## vivianite-type Ni3(PO4)2·8H2O
r2SCAN+U+rVV10 results
volumetric mass density: 2.99 g/cc
formation energy ΔEcp relative to the most competing phases: -11 meV atom⁻¹
experiment: density 2.85 g/cm³

## Bi2WO6 in Aea2
r2SCAN+rVV10 results
volumetric mass density: 9.46 g/cc
formation energy ΔEcp relative to the most competing phases: -49 meV atom⁻¹
cohesive energy: 5.30 eV atom⁻¹
experiment: Bi2WO6 (Pca21): density 9.5 g/cm³

## FeNiSi in Pnma, spin-unpolarized
r²SCAN results
volumetric mass density: 7.52 g/cc
cohesive energy: 4.84 eV atom⁻¹
Fermi-level density of states: 0.809 per eV per atom

## BiScO4 in P2/c
r²SCAN results
volumetric mass density: 6.97 g/cc
formation energy ΔEcp relative to the most competing phases: 25 meV atom⁻¹
cohesive energy: 5.06 eV atom⁻¹

## Ce2Mo2C3 in C2/m
r²SCAN results
volumetric mass density: 7.94 g/cc
formation energy ΔEcp relative to the most competing phases: -41 meV atom⁻¹
cohesive energy: 6.37 eV atom⁻¹
Fermi-level density of states: 0.66 per eV per atom

## ordered Mg0.625Hg0.375 in P63/mcm
r²SCAN results
volumetric mass density: 6.96 g/cc
formation energy ΔEcp relative to the most competing phases: -3 meV atom⁻¹
cohesive energy: 1.47 eV atom⁻¹
Fermi-level density of states: 0.26 per eV per atom

## HfTeO5 in C2/c
r²SCAN results
volumetric mass density: 7.34 g/cc
formation energy ΔEcp relative to the most competing phases: -24 meV atom⁻¹
cohesive energy: 5.45 eV atom⁻¹

## Sc5MgCo4 in P4/mmm
r²SCAN results
volumetric mass density: 4.68 g/cc
formation energy ΔEcp relative to the most competing phases: 3 meV atom⁻¹
cohesive energy: 4.33 eV atom⁻¹
Fermi-level density of states: 0.37 per eV per atom

## Sc4PtGe3 in Pmm2
r²SCAN results
volumetric mass density: 6.42 g/cc
formation energy ΔEcp relative to the most competing phases: 37 meV atom⁻¹
cohesive energy: 5.16 eV atom⁻¹
Fermi-level density of states: 0.59 per eV per atom

## BaSc2Bi2O in P4/mmm
r²SCAN results
volumetric mass density: 6.98 g/cc
formation energy ΔEcp relative to the most competing phases: 38 meV atom⁻¹
cohesive energy: 4.67 eV atom⁻¹
Fermi-level density of states: 0.14 per eV per atom

## Y4RhGa3 in Pmm2
r²SCAN results
volumetric mass density: 5.97 g/cc
formation energy ΔEcp relative to the most competing phases: 39 meV atom⁻¹
cohesive energy: 4.56 eV atom⁻¹
Fermi-level density of states: 0.87 per eV per atom

## Zr8C3N4 in I4/mmm
r²SCAN results
volumetric mass density: 6.83 g/cc
formation energy ΔEcp relative to the most competing phases: 2 meV atom⁻¹
cohesive energy: 7.35 eV atom⁻¹
Fermi-level density of states: 0.16 per eV per atom

## PdZr7Ge8O32 in C2
r²SCAN results
volumetric mass density: 6.06 g/cc
formation energy ΔEcp relative to the most competing phases: 49 meV atom⁻¹
cohesive energy: 6.00 eV atom⁻¹

## Ba2CdCl6 in P21/c
r2SCAN+rVV10 results
volumetric mass density: 3.92 g/cc
formation energy ΔEcp relative to the most competing phases: 12 meV atom⁻¹
cohesive energy: 4.00 eV atom⁻¹

## Hf7MoO16 in P1
r2SCAN0 results
volumetric mass density: 9.81 g/cc
formation energy ΔEcp relative to the most competing phases: 9 meV atom⁻¹

## CaGa2P2 in P63/mmc
r²SCAN results
volumetric mass density: 3.83 g/cc
formation energy ΔEcp relative to the most competing phases: -34 meV atom⁻¹
cohesive energy: 3.72 eV atom⁻¹
experiment: density 3.853 g/cm³ (hexagonal, single crystal, 200 K, X-ray density)

## VCrIr2 in P4/mmm
r²SCAN results
volumetric mass density: 14.86 g/cc
formation energy ΔEcp relative to the most competing phases: 18 meV atom⁻¹
cohesive energy: 6.01 eV atom⁻¹
Fermi-level density of states: 0.62 per eV per atom

## LaAu3Al4 in P4/mmm
r²SCAN results
volumetric mass density: 8.72 g/cc
formation energy ΔEcp relative to the most competing phases: 1 meV atom⁻¹
Fermi-level density of states: 0.44 per eV per atom

## rankinite (Ca3Si2O7)
r²SCAN results
volumetric mass density: 2.98 g/cc
formation energy ΔEcp relative to the most competing phases: 5 meV atom⁻¹
cohesive energy: 6.26 eV atom⁻¹
experiment: density 2.96 g/cm³ (rankinite)

## WMn16Rh15Si16 in Cm
r²SCAN results
volumetric mass density: 7.58 g/cc
formation energy ΔEcp relative to the most competing phases: 31 meV atom⁻¹
cohesive energy: 5.16 eV atom⁻¹
Fermi-level density of states: 0.30 per eV per atom

## Na2Zn2S3 in C2/c
r2SCAN+rVV10 results
volumetric mass density: 3.24 g/cc
formation energy ΔEcp relative to the most competing phases: 6 meV atom⁻¹
cohesive energy: 3.24 eV atom⁻¹

## monoclinic Sr2ZnWO6
r²SCAN results
volumetric mass density: 6.91 g/cc
formation energy ΔEcp relative to the most competing phases: -13 meV atom⁻¹
cohesive energy: 5.70 eV atom⁻¹

## MgBe2N2 in P-3m1
r²SCAN results
volumetric mass density: 3.09 g/cc
formation energy ΔEcp relative to the most competing phases: -93 meV atom⁻¹
cohesive energy: 4.99 eV atom⁻¹

## ThAs in Fm-3m
LDA results
volumetric mass density: 9.87 g/cc
formation energy ΔEcp relative to the most competing phases: -173 meV atom⁻¹
Fermi-level density of states: 0.66 per eV per atom